DFT results

Q: What does r2SCAN+rVV10 give for hexagonal Tb(0001)/TiSi₂(001) (Fddd)?
A: The ideal work of separation is 3.03 J m⁻², the shortest distance across the interface is 2.71 Å and the interfacial contact potential is -0.250 eV.

Task: estimate the r2SCAN+rVV10 result for hexagonal InGaO₃(11-20)/tetragonal LaOBr(001).
Answer: ideal work of separation 0.467 J m⁻², shortest distance across the interface 2.76 Å and interface dipole Δ 0.624 eV